Computed values

When a perovskite SrHfO3 supercell of 8 formula units with 1 Hf replaced by Zn and 1 O removed (stress-free P1 cell, most stable ordering found, pseudocubic frame with a ≤ b ≤ c) is calculated with DFT (PBEsol) (remark: not checked against measurements; includes local shifts around the defects), the avg. Hf polar shift ∥ a is 0.038 Å, the mean Hf polar displacement along the b axis is 0.013 Å, the mean Hf polar displacement along the c axis is 0.007 Å and the point-charge polarization with formal ionic charges is 4.8 μC/cm².